Simulation summary

rev-vdW-DF2 on r²SCAN+rVV10 geometries predicts that the reaction Si-O + H2 → Si-H + H-O of one molecule with one Si-O bond in amorphous ZrSiO4 network (at one 1.59 Å bond between the attacked Si (bonded to 4 O) and the leaving O (bonded to 1 Si and 1 Zr, bond angle 126°), selected for its low transition state) (remark: the same calculation in r2SCAN+rVV10 missed its lab check on reaction energies; a learned potential made the glass; other bonds change too; the search is unsure in glasses with a metal; the attacked bond doesn't fully break) has a reaction energy ΔE referenced to the isolated molecule and the bare glass, negative if favorable of 1.02 eV.

TASK predicts that interstitial O near the interface of Al2O3 on Ge(001) (1.5 Å into the Ge from interface 2, the lower (001) face of Ge against Al2O3, bonded to 2 Ge at charge 0, bonded to 1 Al + 2 Ge at charge -2) (remark: one site in one model; one charge is only metastable; not converged with the cell's size; the same calculation in HSE06 missed its lab check) has a (0/-1) charge transition level above the Ge VBM of 1.25 eV and a (0/-2) charge transition level above the Ge VBM of 0.89 eV.

transition-state theory on PBEsol with r²SCAN+rVV10's prefactor predicts that a single Mg adatom at an A step (with a square microfacet) of Cu(111) (remark: the same calculation in r2SCAN+rVV10 missed its lab check on barriers; only a scale, as the barrier is under 3 kT) has a terrace hopping rate per path at 25 °C of 7e+11 s⁻¹, a terrace hopping rate per path at 100 °C of 8.6e+11 s⁻¹, a terrace hopping rate per path at 250 °C of 1.1e+12 s⁻¹ and a terrace hopping rate per path at 400 °C of 1.2e+12 s⁻¹.

r²SCAN+rVV10 on rev-vdW-DF2 geometries predicts that an ordered monolayer of the thiol C18H38S (R-SH → RS* + ½ H2, R = octadecyl) on bare WC(0001), ending in W (remark: this kind of calculation missed its lab check) has a surface coverage that minimizes the energy per molecule (out of 3.9, 4.55 and 5.47) of 3.90 molecules/nm².

r²SCAN ΔSCF on r²SCAN+rVV10 geometries gives a Cl atom (bonded to Al, and to Zr of the surface; accepting an H bond from O) of intact adsorbed AlMe2Cl on hydroxylated m-ZrO2(-111) at a bridging OH coverage of 4.5 nm⁻² (coverage = 0.75/nm2) (remark: its lab check passed, but had no case like this; partly dissociated, with a bond stretched by over 18%; a bond of the surface opens) a BE(Cl 2p3/2) relative to E_vac of the surface prior to adsorption (single-line experimental calibration) of 202.70 eV.

rev-vdW-DF2 gives CH3C(O)CHCCH2 on the Al/Ru-terminated (110) surface of RuAl (remark: this method missed its lab check on binding energies) a Gibbs adsorption energy within the harmonic approximation at 200 °C and 10 Pa of -1.78 eV, a Gibbs adsorption energy within the harmonic approximation at 300 °C and 10 Pa of -1.46 eV and a Gibbs adsorption energy within the harmonic approximation at 400 °C and 10 Pa of -1.15 eV.

DFT (PBEsol) gives the band of the rock of CH3 bonded to C (2 modes per cell) at the reacting site before the step Et* + H* → C2H6 (earlier: C2H6 dissociates at a bond to H) on bare Ru(0001) (1.0 nm² cell) (remark: not checked against measurements) a per-cell infrared absorption intensity for light polarized normal to the surface of 1.0 km/mol.

HSE06 on r²SCAN geometries predicts that an O atom (bonded to 3 In and 1 Zn; 3.21 Å from the defect) at an O vacancy with one H 4.2 Å away (charge -1; as H on metal; the missing O was bonded to 2 In and 2 Ga; the metals nearest to the vacant site are In at 1.6 Å, Zn at 1.8 Å, Ga at 1.9 Å, Ga at 3.1 Å and Ga at 3.6 Å) in non-crystalline In–Ga–Zn oxide with [In]:[Ga]:[Zn] = 2:3:1 (remark: such values missed their lab check; a learned potential made the glass; it may ionize in a larger cell; metals trap two of the electrons, and in HSE06 such forms are almost never as stable as charge +1) has a C_Q(¹⁷O) of -1.54 MHz.

HSE06 hybrid DFT gives P on In's site next to a vacancy of In in zinc-blende InP in F-43m (charge 0, spin 1/2, about Cs symmetry) (remark: a lower, rearranged state exists) a net unpaired spin on all indium atoms combined of 0.04 electrons and a net unpaired spin on all phosphorus atoms combined of 0.96 electrons.

PBEsol ΔSCF on r²SCAN geometries predicts that an O atom (bonded to 2 Hf at 1.91 to 1.99 Å with an angle of 122°; 2.2 Å from the defect's centre; 2.3 Å into the amorphous HfO2 from the electrode's outer plane) at a Ti vacancy (in the electrode's outer plane) in a stack of amorphous HfO2 film with Ti3AlC(001) top and bottom electrodes (remark: atoms' shifts narrowly missed their lab check; one small model of the interface; the stack's own moments are left out; the shift's zero is unsure by a few tenths of an eV) has an O 1s binding energy shift with respect to the average in defect-free amorphous HfO2 at 3–5.5 Å from the metal of -0.58 eV, an initial-state contribution to the O 1s core-level shift relative to the average line 3 to 5.5 Å from the metal in defect-free amorphous HfO2 of -0.48 eV and a final-state (screening) contribution to the O 1s binding-energy shift with respect to the mean peak position 3–5.5 Å from the metal in amorphous HfO2 without the defect of -0.10 eV.

r²SCAN on r²SCAN+rVV10 geometries predicts that the reaction Ga-O + H2 → Ga-H + H-O of one molecule with one Ga-O bond in amorphous Ga2O3 network (attack at the Ga of one GaO5 unit, 1.92 Å bond taken as typical, leaving O shared by 3 Ga at 113° and 115° to this bond) (remark: the same calculation in r2SCAN+rVV10 missed its lab check on reaction energies; a learned potential made the glass; other bonds change too; the search is unsure in glasses with a metal; reducing the cations instead may be far more favourable) has a reaction energy ΔE referenced to the isolated molecule and the bare glass, negative if favorable of 1.13 eV.

DD-PBE0 on r²SCAN geometries gives an extra In atom in amorphous Ga2O3 (charge +3, Fermi level at mid-gap, mean over cells' lowest sites) (remark: not checked against measurements; a learned potential made the glass) a solution energy relative to a free In atom of -5.32 eV.